Computed values

ωB97M-V/C-PCM//B3LYP-D4 run on aqueous-phase silicon–nitrogen bond hydrolysis assisted by H2SO4 in silicon nitride modeled as the Si(NHSiH3)2F-NHSiH3 cluster, reactants plus 3 explicit H2O, preformed etchant complex conc. 1 M, associative mechanism (remark: this method missed its lab check) finished: ΔG(isolated reactants → TS6) at 25 °C with the Si-N bond breaking in TS6 = 11.8 kJ/mol, Gibbs energy ΔG of the post-reactive complex relative to the reactants at infinite separation (25 °C) = -35.6 kJ/mol